{"formula": "hexagonal Ru₂B₃", "sg": "P6₃/mmc", "xc": "LDA", "energy of formation [eV per atom]": -0.36}
{"formula": "tetragonal Zn₂GeSe₄", "sg": "I-4", "xc": "HSE06", "energy of formation [eV per atom]": -0.62}
{"formula": "monoclinic ZnTeO₄", "sg": "P2/c", "xc": "r²SCAN", "energy of formation [eV per atom]": -1.25}
{"formula": "Na5YO4", "sg": "Pbca", "xc": "HSEsol", "energy of formation [eV per atom]": -1.87}
{"formula": "Ag6Au3Cd2", "sg": "P-1", "xc": "r²SCAN", "energy of formation [eV per atom]": -0.10}
{"formula": "low-cristobalite GaPO₄", "experiment": "GaPO4 (trigonal, P3121): formation enthalpy -1413 kJ/mol", "xc": "r²SCAN", "energy of formation [eV per atom]": -2.31}
{"formula": "rhombohedral PtS", "sg": "R-3m", "experiment": "PtS (cooperite, P42/mmc): formation enthalpy -81.6 kJ/mol", "xc": "vdW-DF-cx", "energy of formation [eV per atom]": -0.29}
{"formula": "ZnO", "sg": "F-43m", "experiment": "ZnO (P63mc): formation enthalpy -348.28 kJ/mol (298.15 K)", "xc": "HSE06", "energy of formation [eV per atom]": -1.53}